amorphous InGaZnO4 with 6.9 OH per nm², band of the symmetric Sn-C stretch of CH3 bonded to Sn (one mode per cell) at the reacting site after the step O-SnMe3* + H2O → O-SnMe2(OH)* + CH4 (earlier: SnMe4 binds at O-H and loses Me as CH4), 1.2 nm² cell by r²SCAN+rVV10 (remark: not checked against measurements; one small patch, and a learned potential made the glass; the product may have lower forms) -> infrared intensity (per cell, field normal to the surface) 4.7 km/mol